PBEsol ΔSCF on r²SCAN geometries gives Sc on Zr's site in monoclinic ZrO2 (P21/c) (charge -1, atom: O with 2 Zr at 2.03 to 2.12 Å and 1 Sc at 2.07 Å, 2.1 Å from the defect) (remark: such values missed their lab check) a ΔEB(O 1s) relative to the same site in the perfect lattice of -0.45 eV and an O 1s core-level shift with respect to the site-averaged pristine bulk value of -0.67 eV. PBE0-D3(BJ)//ωB97X-D3(BJ) predicts that the gas-phase dissociation Se(iPr)2 → Se(iPr) + iPr (remark: not checked against measurements) has a D_0 of 2.45 eV. transition-state theory on r²SCAN+rVV10 gives the reaction [C2H5O]* + Hf(OtBu)4 → OtBu* + [C2H5O]Hf(OtBu)3 (Hf(OtBu)4 = tetrakis(tert-butoxo)hafnium) at a full inhibitor layer of ethanol (bound by EtOH → C2H5O* + ½ H2; 5.7 per nm²) on clean (0001) surface of ruthenium (supercell area 1.57 nm², p_gas = 10 Pa) (remark: not checked against measurements; from a constrained structure, not a true saddle; with estimated vibrations) a log10 of the attempt frequency for reaction from the adsorbed state in s⁻¹ at 250 °C of 11.8 and a log10 of the first-order rate constant for reaction of the adsorbed species, in s⁻¹, at 250 °C of -25.0. PBE0-D3(BJ)/SMD//B3LYP-D4 predicts that the aqueous cleavage of the Si-O bond of Si((CH2)3NH2)(OH)2-OSiH3 (a cluster model of a low-k film or a silane's monolayer) by water (+3 explicit H2O, pure H2O, associative) (remark: this method missed its lab check) has a Gibbs free energy of the reactant complex relative to the separated reactants at 25 °C of 2.6 kJ/mol, a ΔG of TS1 for Si-O bond formation at 25 °C with respect to the separate reactants of 68.9 kJ/mol, a relative Gibbs energy of intermediate 1 (adduct, 25 °C, separated reactants = 0) of 65.2 kJ/mol, a Gibbs free energy change from the separated reactants to the second intermediate, an adduct, at 25 °C of 53.1 kJ/mol, a G_rel of the 3rd TS (Si-O bond-breaking step, T = 25 °C, zero at isolated reactants) of 62.8 kJ/mol and a Gibbs free energy of the product complex relative to the separated reactants at 25 °C of 9.0 kJ/mol.